First-principles data

crystal; space group; case; functional; remark; result
Co4PtAl5; P4/mmm; -; SOGGA; -; DOS within ~0.4 eV of EF 0.431 states/eV per atom
Al1 B2 Rh5 Sc2; P4/mbm, No. 127; neutral Rh on the Al site (Rh_Al), relative to the pure elements, supercell of 40 atoms; optB88-vdW; doubtful: it includes the strain energy of another functional's geometry; defect formation enthalpy ΔHf 3.16 eV
Cr1 Rh1; P4/mmm, No. 123; -; PBEsol; without LO-TO splitting; ω_max(Γ) 199 cm-1
Ni2Sn3; P63/mmc; -; PBEsol+DMFT; -; "largest long-lived d-shell local moment in the paramagnetic state 0.020 μB; largest instantaneous d-shell moment m_inst 0.956 μB; quasiparticle mass renormalisation 1.156"
Ge3 Pd1 Pt5; Amm2, No. 38; -; PBEsol; -; bulk elastic modulus 207 GPa
Ag1 Al3 Cu4; Pmma, No. 51; Pb dopant on an Ag site (Pb_Ag), 1 out of 4; r2SCAN; doubtful; substitutional energy 1.76 eV
Au1 Si2 Y2; P4/mbm, No. 127; (100) surface plane, 13.6-Å-thick slab; BLYP; -; calculated Eg 0.00 eV
Au1 Ba1 In2 Si1; I4mm, No. 107; -; r2SCAN; -; volume 25.2 Å^3/atom